amorphous InGaZnO4 of low density (5.24 g/cm³), O atom (bonded to 2 In and 2 Ga; 3.19 Å from the defect) at an O vacancy (charge +2; the missing O was bonded to 2 In and 2 Zn; nearest metals Zn at 2.3 Å, Zn at 3.1 Å, In at 3.1 Å and In at 3.2 Å) by r2SCAN (remark: such values missed their lab check; a learned potential made the glass) => ¹⁷O quadrupole coupling constant (C_Q) 2.63 MHz, quadrupolar asymmetry 0.79